non-crystalline HfO₂ with 6.7 surface OH groups per square nanometer, tetrakis(dimethylamido)hafnium adsorbed on a full inhibitor layer of benzotriazole (bound by benzotriazole + OH* → C6H4N3* + H2O; 4.2 per nm²), A = 1.19 nm², P = 10 Pa by transition-state theory on optB88-vdW//r2SCAN+rVV10 (remark: not checked against measurements; one patch of a glass that a learned potential made; with estimated vibrations) → common logarithm of the fraction of sites occupied by the intact molecule at equilibrium at 250 °C, disregarding reactions -5.6